{"compound": "orthorhombic Ba2AlSbTe5", "space_group": "Pnma", "method": "DFT-HSE06", "computed band gap [eV]": 2.04}
{"compound": "Ti3NbC2As2", "space_group": "P3m1", "method": "DFT-r2SCAN", "colour CIELAB (L*)": 74, "colour CIELAB (a*)": 0.00, "colour CIELAB (b*)": 0.00, "colour CIELAB (C*)": 1}
{"compound": "Pb3MnCl8", "space_group": "C222", "method": "r²SCAN+U+rVV10", "nearest neighbours (Mn–Cl) [Å]": 2.54, "nearest neighbours (Pb–Cl) [Å]": 2.84}
{"compound": "trigonal Ta2Ni4Zn3", "space_group": "P-3m1", "method": "DFT-r2SCAN", "interband ε2 (3 eV)": 21, "interband ε2 (5 eV)": 9.2}
{"compound": "tetragonal La2Pd4AuSi3", "space_group": "P-4m2", "method": "DFT-r2SCAN", "plasma frequency [eV]": 4.38, "rms Fermi velocity [×10⁵ m/s]": 5.07, "resistivity times mean free path [×10⁻¹⁶ Ω m²]": 14.0, "lowest plasma frequency [eV]": 3.18, "highest plasma frequency [eV]": 4.87, "resistivity times mean free path along best axis [×10⁻¹⁶ Ω m²]": 11.5}
{"compound": "orthorhombic Ba3Sr2Mg3", "space_group": "Immm", "method": "DFT-r2SCAN", "site moments (Sr) [μB]": 0.05}
{"compound": "BaSr2S3", "space_group": "Immm", "method": "r²SCAN+rVV10", "bulk modulus [GPa]": 51}
{"compound": "triclinic V2O3F3", "space_group": "P1", "method": "r²SCAN+U", "Neel temperature [K]": 15, "mean field temperature [K]": 21, "Curie Weiss temperature [K]": -15, "magnon bandwidth [meV]": 13, "fastest magnon speed [km/s]": 5.5, "slowest magnon speed [km/s]": 2.2}
{"compound": "anatase HfO2", "experimental value": "HfO2 (amorphous): band gap = 5.7 eV (electron energy loss spectroscopy)", "method": "DFT-HSE06", "computed band gap [eV]": 6.13}
{"compound": "LiCaWF8", "space_group": "I-4", "method": "r²SCAN+U shifted to the HSE06 gap", "onset of direct absorption at 1 per μm [eV]": 6.15, "computed onset above band gap [eV]": 2.67, "onset of direct absorption at 10 per μm [eV]": 6.91, "direct absorption at 589 nm [per μm]": 0.00, "efficiency of an ideal solar cell 0.5 μm thick by direct absorption [%]": 0.1}
{"compound": "cubic Sr2LaSbO6", "space_group": "Fm-3m", "experimental value": "density = 5.91 g/cm³ (cubic)", "method": "DFT-r2SCAN", "energy above hull [meV/atom]": 104, "cohesive energy [eV/atom]": 5.46, "density [g/cm³]": 5.62, "formation energy with spin-orbit coupling [eV/atom]": -2.744}
{"compound": "CaReO4", "space_group": "Pbcn", "method": "DFT-r2SCAN", "effective density of valence states at 300 K [per cm³]": 3.3e+20, "distance to the next valence band of its spin [eV]": 0.00, "distance to the valence top of the other spin [eV]": 2.99}